CHC adsorbed on the Ni/Si termination of NiSi(111) / r2SCAN+rVV10//rev-vdW-DF2 (remark: the same calculation in rev-vdW-DF2 missed its lab check) / reaction energy of formation from gaseous CH₄ and gaseous H₂: 3.21 eV
cyclo[CCHCHCHCHCH] adsorbed on Si-terminated Mo3Si(110) / RPBE//rev-vdW-DF2 (remark: the same calculation in rev-vdW-DF2 missed its lab check) / reaction energy of formation from gaseous CH₄ and gaseous H₂: 7.94 eV
adsorbed cyclo-C(CH₃)CH₂CH₂CHCH on the (211) surface of iridium / r2SCAN+rVV10//rev-vdW-DF2 (remark: the same calculation in rev-vdW-DF2 missed its lab check) / reaction energy of formation from gaseous CH₄ and gaseous H₂: 3.50 eV
surface-bound CHCHCHCC on aluminum-terminated θ-CuAl₂(001) / optB88-vdW//rev-vdW-DF2 (remark: the same calculation in rev-vdW-DF2 missed its lab check) / reaction energy of formation from gaseous CH₄ and gaseous H₂: 6.08 eV
interstitial H near the interface of Si4O5N2 on Si(001), 4.3 Å into the amorphous Si4O5N2 from interface 1, bonded to 1 N at charge +1, bonded to 1 Si at charge -1, Fermi level at the VBM of Si, against H2 molecules / HSE (remark: one site in one model; not checked against measurements) / formation energy for a defect charge of +1: 0.62 eV / formation energy for a defect charge of 0: 2.36 eV / formation energy for a defect charge of -1: 1.93 eV
Al(CH₃)₃Cl adsorbed on the Ru (0001) facet / optB88-vdW//rev-vdW-DF2 (remark: the same calculation in rev-vdW-DF2 missed its lab check; a bond is so stretched that an adsorbate may be little more than its pieces; some starts fell apart, so it may be short-lived) / E_f (vs. Al(s), CH₄(g), HCl(g), H₂(g)): -1.90 eV
CH3CCHCCH3 adsorbed on Al-terminated RuAl(100) / rev-vdW-DF2 (remark: this method missed its lab check) / reaction energy of formation from gaseous CH₄ and gaseous H₂: 4.53 eV
N on O's site in amorphous In-Ga-Zn oxide (In:Ga:Zn = 5:1:6), at an O site originally bonded to Zn at 1.91 Å, Zn at 1.93 Å, Zn at 1.94 Å, Zn at 1.98 Å, Fermi level at the conduction band minimum, against ½N2 and ½O2 / HISS (remark: a learned potential made the glass; not checked against measurements, and a related check on crystals missed; one site in one model) / energy of formation for charge state +1: 6.91 eV / energy of formation for charge state -1: 4.01 eV
interstitial Cl in amorphous In-Ga-Zn oxide (In:Ga:Zn = 2:2:1), at a site where it rests at charge -1 as a chloride ion, with Cl bonded to Ga at 2.30 Å, In at 2.64 Å, In at 2.80 Å, Fermi level at the conduction band minimum, against ½Cl2 / DD-PBE0 (remark: a learned potential made the glass; not checked against measurements; one site in one model) / energy of formation for charge state -1: -1.29 eV
an interstitial O2 molecule in amorphous In-Ga-Zn oxide (In:Ga:Zn = 2:3:1), at a site beside a void where it rests at charge 0 as a triplet O2 molecule, with O bonded to no metal, and O bonded to no metal, Fermi level at the conduction band minimum, against O2 gas / HSE (remark: a learned potential made the glass; not checked against measurements, and a related check on crystals missed; without dispersion; one site in one model) / energy of formation for charge state 0: 1.19 eV / energy of formation for charge state -2: -0.12 eV
CH₂CH(C)O adsorbed on the Rh (211) facet / rev-vdW-DF2 (remark: this method missed its lab check) / formation energy w.r.t. CH₄(g) + H₂O(g) + H₂(g): 3.03 eV
near-interfacial O_i defect in an a-HfO₂/a-In₃GaZn₂O₈ stack, 5.9 Å into the amorphous HfO2 from interface 1, bonded to 2 Hf + 1 O at charge +2, bonded to 3 Hf at charge -2, Fermi level at the VBM of amorphous In3GaZn2O8, against O2 molecules / r²SCAN (remark: one site in one model; not checked against measurements) / formation energy for a defect charge of +1: 2.67 eV / formation energy for a defect charge of 0: 0.48 eV / formation energy for a defect charge of -1: 1.17 eV
Al(CH3)2 adsorbed on Mo(111) / rev-vdW-DF2 (remark: this method missed its lab check) / formation energy with Al(s), CH₄(g) and H₂(g) as reference states: -1.08 eV
Ru(cyclo[CCHCHCHCHCH])(chd) adsorbed on Ru/Si-terminated CsCl-type RuSi(110), chd: 1,3-cyclohexadiene / r2SCAN+rVV10//rev-vdW-DF2 (remark: the same calculation in rev-vdW-DF2 missed its lab check) / formation energy with Ru(s), CH₄(g) and H₂(g) as reference states: 13.31 eV
SiCl₂OC(CH₃)(CHC(CH₃)(O))(ads) on IrSi(011) with Si surface termination (axis convention b < a < c) / r2SCAN+rVV10//rev-vdW-DF2 (remark: the same calculation in rev-vdW-DF2 missed its lab check; some starts fell apart, so it may be short-lived) / E_form relative to CH₄, H₂O, SiH₄, HCl and H₂ gases: 0.59 eV
TiF/C54-TiSi₂(131) (Si/Ti-terminated, axis convention a < b < c) / rev-vdW-DF2 (remark: this method missed its lab check) / formation energy with Ti(s), HF(g) and H₂(g) as reference states: -2.23 eV